Simulation summary

Formula  Case  Theory  Remark  net Nb GPC at 100 °C [atoms/nm²]  net Si GPC at 100 °C [atoms/nm²]
thermal ALD of NbSi2 on Si-terminated NbSi2(10-12) from NbH3Cp2, then SiH3Cl  doses: 10 Pa for 2 s then 100 Pa for 10 s, with 5 s purges  a mean-field microkinetic model on rev-vdW-DF2 (worse than guessing on published processes)  this model missed its lab check; the model has no sink for the precursor's carbon, so any that stays limits growth; saturation is unsure, as dense layers rebuild the surface; no growth of NbSi2, with solid SiC favoured; that may be false, as this functional puts deposition too far uphill; not yet steady  0.00  0.00